Simulation summary

Within HSE06, v_Ti⁰ (11-fold site) in trigonal Ti₆AuAs₂ (P31m) (27-atom cell) (remark: doubtful: a label or description may not fit the structure that was computed) is found to have a mean density of states in a window of roughly ±0.4 eV centred on E_F of 0.580 states/eV per atom.
Mo_Sn in kesterite-type copper zinc tin sulphide (1 in 5) was studied in r2SCAN, where its net spin magnetization integrated over the cell equals 2 Bohr magnetons.
The (100) facet of tetragonal NbW₂Mo₄ (I4mm) (7.9 Å film) was studied in r2SCAN (remark: doubtful: the cell's symmetry or starting geometry may have kept it from a lower structure), where its surface energy per unit area equals 3.75 J m-2.
Within PET-OMat-S (machine-learned potential), a vanadium dopant on a hafnium site in monoclinic Hf₂Zr₃TiN₆ (C2/m) (1 in 6) is found to have a substitutional energy of 1.91 eV.
Within HISS, Ag_Zn⁰ in rhombohedral LaAg₂Zn (R-3m) (32-atom cell) is found to have a mean density of states in a window of roughly ±0.4 eV centred on E_F of 0.535 states/eV per atom.
The (100) facet of tetragonal CdO (cadmium monoxide) (I4/m) (9.0 Å film) was studied in HSE06, where its mean NN distance equals 2.221 Å, its film thickness (nucleus to nucleus) equals 4.707 Å and its shortest nearest-neighbor distance equals 2.215 Å.
V_O⁰ (next to 1 Fe) in orthorhombic Sr₄FeSbO₈ (Cmmm) (28-atom cell) was studied in PBEsol (remark: not the ground state), where its net spin magnetization integrated over the cell equals 8 Bohr magnetons and its largest on-site spin moment equals 3.483 Bohr magnetons.
The (100) facet of tetragonal Ba₄PBiO (I4mm) (10.2 Å film) was studied in r2SCAN, where its surface energy per unit area equals 0.49 J m-2.
La4SiAs2Se (P2/m) was studied in HSE06, where its shear modulus (VRH average) equals 40.85 GPa, its Hill-averaged Young's modulus equals 101.7 GPa and its ν_VRH equals 0.245.
triclinic HgZn₃SSe₃ (P1) was studied in TPSSh, where its computed largest eigenvalue gap in the neighborhood of the Fermi level equals 1.327 eV and its computed energy of the lowest unoccupied state relative to the highest occupied state equals 1.327 eV.
Within SevenNet-0 (machine-learned potential), the (001) facet of monoclinic Pd₃PtGe₂ (C2/c) (7.6 Å film) is found to have a surface energy per unit area of 0.91 J m-2.
The (101) facet of tetragonal Ti₂Ni (I4/mmm) (14.2 Å film) was studied in PBEsol, where its computed E_gap equals 0.00 eV.
trigonal ZrNb₃CN₃ (P3m1) was studied in r2SCAN, where its average volume per atom equals 11.1 Å3/atom.
Within WC, tetragonal RuPt₂ (I4/mmm) is found to have a computed E_gap of 0.00 eV.
monoclinic YScTaNbO₈ (P2) was studied in PBEsol, where its ΔH_f equals -3.27 eV/atom.
tetragonal Co₂WSi₂ (I4/mmm) was studied in r2SCAN+rVV10, where its ΔH_f equals -0.08 eV/atom.
Br_Ge in half-Heusler TiPtGe (1 in 8) was studied in r2SCAN (remark: doubtful: the moment doesn't fit the electron count, so bands are partly filled on this k-mesh), where its computed energy of the lowest unoccupied state relative to the highest occupied state equals 0.000 eV and its computed largest eigenvalue gap in the neighborhood of the Fermi level equals 0.204 eV.
The (100) surface of Y2Pt2Bi (P4/mbm) (7.9 Å film) was studied in r2SCAN, where its surface energy per unit area equals 1.21 J m-2.
Within r2SCAN+rVV10, Cᵢ⁰ in tetragonal Mg₄SnSb (P4/mmm) (48-atom cell, from the pure elements) (remark: doubtful: it includes the strain energy of another functional's geometry) is found to have an E_f of 0.76 eV.
Ni_Ga in hexagonal Mo₂Ga₂C (P6₃/mmc) (1 in 16) was studied in HSE06, where its mean density of states in a window of roughly ±0.4 eV centred on E_F equals 0.368 states/eV per atom.
Within r2SCAN+D3(BJ), a sheet of Mo3VSe7Te (Cm) (1 layer) is found to have a ΔH_f of -0.58 eV/atom.
Cr2Sn3Si (C2) was studied in PBEsol+DMFT (remark: not the ground state), where its computed E_gap equals 0.00 eV.
The (10-10) surface of Sc4PtCu2Ga (R-3m) (5.3 Å film) was studied in r2SCAN, where its workfunction equals 3.46 eV.
Within PBEsol, the (100) facet of tetragonal LaScP (I4/mmm) (6.3 Å film) is found to have a workfunction of 3.01 eV.